{"formula": "clean (110) facet of W", "case": "reaction Hf(OtBu)4 → C16H35HfO4* + H* (by C-H scission; Hf(OtBu)4 = tetrakis(tert-butoxo)hafnium) at a full inhibitor layer of pyridine (bound by pyridine → C5H4N* + ½ H2; 4.7 per nm²), 1.48 nm² cell", "xc": "r²SCAN+rVV10", "remark": "the inhibitors move aside, over an unknown barrier", "q_Bader of the reacting W atom at the transition state [e]": 0.30, "q_Bader of the reacting C atom at the transition state [e]": -0.29, "q_Bader of the reacting H atom at the transition state [e]": -0.17}